Q: What does rev-vdW-DF2 give for Cr on the Mo site (Cr$_{\mathrm{Mo}}$) in NbMoSe$_4$ (space group #187) (site fraction 1/4) (remark: doubtful)?
A: The N(E) within ~0.4 eV of E$_F$ is 0.412 states/eV per atom.

Q: What does WC give for the (010) surface of Ti2SiGe (space group C2/m) (9.1 Å film)?
A: The N(E) within ~0.2 eV of E$_F$ is 0.902 states/eV per atom.

Q: What does r2SCAN give for the (001) surface of PtCu4 (space group Immm) (19.7 Å film)?
A: The WF is 4.38 eV.

Q: What does PBEsol give for AlKTe$_2$(101) surface (space group #140) (8.0 Å thin film)?
A: The mean NN distance is 2.795 Å, the geometric slab thickness excluding atomic radii is 6.668 Å and the shortest interatomic distance is 2.465 Å.

Q: What does PBEsol give for the (100) surface of YSc2In2N5 (space group C2/m) (9.4 Å film)?
A: The specific surface energy is 2.27 J/m².

Task: estimate the PBE result for Ga$_3$As$_2$Sb(010) surface (space group #44) (6.3 Å thin film).
Answer: CBM depth below vacuum 4.55 eV

Task: estimate the PBEsol result for Sn$_4$MnMg$_3$Ni$_8$ (space group #221) (remark: doubtful: it includes the strain energy of another functional's geometry).
Answer: mixing enthalpy with respect to Fm$\bar{3}$m Ni$_2$MnSn and Fm$\bar{3}$m Ni$_2$MgSn -1.134 meV/atom

Task: estimate the PBE result for Ga on the Sn site (Ga$_{\mathrm{Sn}}$) in SnGe$_6$Si (space group #156) (site fraction 1/4) (remark: doubtful).
Answer: N(E) within ~0.4 eV of E$_F$ 0.085 states/eV per atom

Q: What does HSE06@PBE give for HfIn$_2$SiO$_7$ (space group #8)?
A: The theoretical band gap is 4.21 eV.

Q: What does PBE give for Heusler SnFe$_2$Ti(110) surface (8.4 Å thin film) (remark: doubtful)?
A: The specific surface energy is 1.95 J/m².

Q: What does LAK give for neutral B in an interstitial position (B$_{\mathrm{i}}$) in anti-Th3P4-type La$_4$Sb$_3$ (supercell size: 28 atoms)?
A: The N(E) within ~0.4 eV of E$_F$ is 0.742 states/eV per atom.

Task: estimate the LDA result for a neutral monovacancy (Va$_{\mathrm{Se}}$) in trigonal Se (pure-element reservoirs, 27-atom supercell) (remark: doubtful: it includes the strain energy of another functional's geometry).
Answer: ΔE$_f$ 1.55 eV

Task: estimate the r2SCAN result for W on the Ti site (W$_{\mathrm{Ti}}$) in Re$_2$TaTi (space group #225) (site fraction 1/8).
Answer: N(E) within ~0.4 eV of E$_F$ 0.449 states/eV per atom

Task: estimate the LDA result for an atomically thin sheet of Ni$_2$Cl$_3$Br (space group #12) (1-layer).
Answer: cleavage energy E$_{cl}$ 0.16 J/m²

Task: estimate the HSE06@PBE result for ZnCdS$_2$(11$\bar{2}$0) surface (space group #160) (8.0 Å thin film).
Answer: theoretical direct band gap 2.934 eV

Task: estimate the SCAN result for an atomically thin sheet of GaTe (space group #160) (thickness of 2 layers).
Answer: reciprocal of the direction-averaged inverse hole effective mass 1.095 m₀

Task: estimate the PBEsol result for SrCa5 (space group C2/m).
Answer: theoretical band gap 0.00 eV

Task: estimate the PBEsol result for a neutral Ca vacancy in CaHfAs2 (space group R-3m) (under -0.5% of biaxial strain in the (0001) plane ({111} on the underlying cubic axes), 28-atom cell).
Answer: mean outward NN displacement Δr around the defect -0.053 Å and largest displacement magnitude among host-lattice atoms 0.082 Å

Task: estimate the r2SCAN+rVV10 result for NiTeSe(11$\bar{2}$0) surface (space group #156) (5.5 Å thin film) (remark: doubtful: it includes the strain energy of another functional's geometry).
Answer: specific surface energy 0.86 J/m²

Q: What does PBEsol give for the (010) surface of MnP-type PdGe (space group Pnma) (7.2 Å film)?
A: The specific surface energy is 1.37 J/m².

Task: estimate the MACE-MPA-0 (machine-learned potential) result for GaAlLu$_2$O$_6$ (space group #146).
Answer: atomic volume 11.5 Å^3/atom

Q: What does PBE give for WGeSi(100) surface (space group #107) (6.6 Å thin film)?
A: The specific surface energy is 2.26 J/m².

Task: estimate the r2SCAN result for Hf on the Ti site (Hf$_{\mathrm{Ti}}$) in TiZrH$_2$ (space group #47) (site fraction 1/8).
Answer: substitutional energy -0.10 eV

Q: What does PBEsol give for NiAs-type CrSb?
A: The lattice parameter along the a axis is 3.945 Å, the c lattice constant is 5.735 Å, the crystallographic density D$_x$ is 7.465 g/cm³, the mean NN distance is 2.691 Å and the shortest interatomic distance is 2.691 Å.
Measurements on CrSb (P63/mmc) find a = 4.11, c = 5.47 Å (NiAs type) and a density of 7.11 g/cm³.